The As_Al× defect (site 2 of 2) in ordered In0.75Al0.25As (Pm, #6) (32-atom cell, from the pure elements) was studied in GGA-PBEsol (remark: doubtful), where its E_form equals 1.74 eV. Within GGA-PBEsol, the Cu_i× defect in TaVO5 (Pmc21, #26) (28-atom cell, from the pure elements) (remark: doubtful: it relaxed to a cell whose proportions differ from the given one's by over 8%) is found to have an E_form of 1.16 eV. A neutral Ti-on-Hf antisite in Hf6TiN7 (R-3) (28-atom cell, from the pure elements) was studied in mBEEF (remark: doubtful: it includes the strain energy of another functional's geometry), where its E_form equals 0.14 eV. A neutral vanadium-on-Hf antisite (site 2 of 2) in Hf4VC5 (R-3m, #166) (30-atom cell, from the pure elements) was studied in GGA-PBEsol, where its E_form equals 1.59 eV. Within GGA-PBEsol, the Ga_i× defect in brownmillerite-type Sr2MnGaO5 (36-atom cell, from the pure elements) is found to have an E_form of 2.35 eV. The V_Pt× defect in Ca2PtAu (Fm-3m, #225) (32-atom cell, from the pure elements) was studied in r2SCAN+D3(BJ)-ATM, where its E_form equals 1.70 eV. Within SevenNet-l3i5 (machine-learned potential), the V_Ni× defect (site 2 of 2) in FeCoNiB3 (Cm, #8) (36-atom cell, from the pure elements) is found to have an E_form of 0.84 eV. The V_Ga× defect (next to 2 Fe and 9 Ga) in MnFeGa12 (Amm2, #38) (28-atom cell, from the pure elements) was studied in GGA-PBEsol, where its E_form equals 0.56 eV. Within r²SCAN, the V_Sr× defect (next to 4 Au and 8 P) in SrAuP (Pmmm, #47) (24-atom cell, from the pure elements) is found to have an E_form of 3.56 eV. A neutral N vacancy (site 1 of 3) in In2Al2N3P (Pm) (under -2.4% of biaxial strain in the (001) plane (on the ordered crystal's own axes), 32-atom cell, from the pure elements) was studied in r²SCAN (remark: doubtful: it includes the strain energy of another functional's geometry), where its E_form equals -1.20 eV. The N_i× defect in VNi2Ga (P63/mmc, #194) (32-atom cell, from the pure elements) was studied in BEEF-vdW (remark: doubtful: it includes the strain energy of another functional's geometry), where its E_form equals 0.05 eV. The H_i× defect in SnSb3 (Pmm2, #25) (32-atom cell, Sn-rich) was studied in LDA (remark: doubtful: it includes the strain energy of another functional's geometry), where its E_form equals 0.39 eV. Within MACE-MPA-0 (machine-learned potential), the V_Np× defect in NpB2 (P6/mmm, #191) (24-atom cell, B-rich) is found to have an E_form of 1.73 eV. Within r2SCAN+SOC, the V_Au× defect (next to 3 Au and 11 Nb) in Nb13Au3 (Amm2, #38) (32-atom cell, Nb-rich) (remark: doubtful: it includes the strain energy of another functional's geometry) is found to have an E_form of 2.24 eV. The V_Se× defect in Sc2Se (P-3m1, #164) (27-atom cell, Se-rich) was studied in PET-OMat-S (machine-learned potential), where its E_form equals 3.81 eV. The Ni_Ta× defect in TaNi7 (Fm-3m, #225) (32-atom cell, Ta-rich) was studied in r²SCAN, where its E_form equals 1.13 eV. Within OFR2, the Ti_W× defect (next to 12 Ti and 2 W) in TiW (Pmmn, #59) (32-atom cell, Ti-rich) (remark: doubtful: it includes the strain energy of another functional's geometry) is found to have an E_form of 0.32 eV. Within GGA-PBEsol, the V_Ir× defect (12-fold site) in HfIr6Si4 (P-6m2, #187) (33-atom cell, from the pure elements) is found to have an E_form of 1.64 eV. The Te_Sb× defect in NpSbTe (P4/nmm, #129) (24-atom cell, from the pure elements) was studied in r²SCAN (remark: doubtful: it includes the strain energy of another functional's geometry), where its E_form equals -1.46 eV. The V_O× defect (next to 1 Ag, 2 Pt and 1 Sc) in ScAgPtO4 (Imma, #74) (28-atom cell, from the pure elements) was studied in HSE06 (remark: doubtful: it includes the strain energy of another functional's geometry), where its E_form equals 2.49 eV. The S_Ge× defect (site 7 of 7) in Ge7S2SeTe4 (Cm, #8) (42-atom cell, from the pure elements) was studied in GGA-PBEsol, where its E_form equals 1.05 eV. A neutral In-on-Sb antisite (site 4 of 5) in In7P2Sb5 (Cm) (42-atom cell, from the pure elements) was studied in GGA-PBEsol, where its E_form equals 1.33 eV. The Pd_i× defect in LaYPd4Al2 (P-6m2, #187) (32-atom cell, from the pure elements) was studied in vdW-DF3-opt1 (remark: doubtful: it includes the strain energy of another functional's geometry), where its E_form equals -0.68 eV. Within GAM, the Te_Cu× defect in CaScCuS2Te (Cmcm, #63) (36-atom cell, from the pure elements) (remark: doubtful: it includes the strain energy of another functional's geometry) is found to have an E_form of 3.35 eV.